Simulation summary

With LAK ΔSCF on r2SCAN geometries, we obtain for an O atom (neighbours Zn at 1.97 Å (which has 5 O), Zn at 2.00 Å (4 O), Zn at 2.05 Å (4 O), In at 2.07 Å (5 O); 2.44 Å from the defect) at interstitial H (charge -1; as H on metal; nearest metals Zn at 1.6 Å, Zn at 1.8 Å, In at 2.7 Å, In at 2.7 Å and Zn at 3.2 Å) in amorphous InGaZnO4 (remark: not checked against measurements; a learned potential made the glass; usually not the lowest form at this charge; includes a lasting rearrangement of the glass; without the cell's charged background, about 0.2 eV higher per unit of positive charge) a core-level O 1s binding-energy shift (relative to its element's mean in the defect-free film) of -0.97 eV.
With HSE06-D3(BJ)//r2SCAN+rVV10, we obtain for the reaction Si* + F* + Hhfac(g) → Si(hfac)* + HF(g) at a top Si atom (originally bonded to 3 O and 1 F) on non-crystalline SiO2 with 4.1 F atoms per square nanometre (cell area 1.45 nm²) (remark: not checked against measurements; one patch of a glass that a learned potential made) a reaction energy of the ligand's uptake of 0.72 eV.
Calculations on the etch step CF4(g) → CF3 (on 1 O) + F (on 1 Hf) (CF4 breaking its C-F bond) on bare (-111) surface of monoclinic HfO2 (cell area 1.31 nm²) with transition-state theory on RPBE//r2SCAN+rVV10 (remark: not checked against measurements) yield a log10 of the rate of crossing the barrier in s⁻¹ (from the gas at 1 Torr, per free site, 25 °C) of -36.6, a log10 of the rate of crossing the barrier in s⁻¹ (from the gas at 1 Torr, per free site, 250 °C) of -19.9 and a log10 of the rate of crossing the barrier in s⁻¹ (from the gas at 1 Torr, per free site, 600 °C) of -10.9.
With HSE06-D3(BJ)//r2SCAN+rVV10, we obtain for the reaction Mo(CO)6 → Mo(CO)5* + CO on dimerized Si(100)-(2×1) surface saturated with one Cl atom per dimer atom (supercell area of 1.18 nm²) (remark: r2SCAN+rVV10 missed its lab check on barriers) an activation barrier (from the adsorbed state) of 1.50 eV and a transition-state energy (relative to the separated reactants) of 1.12 eV.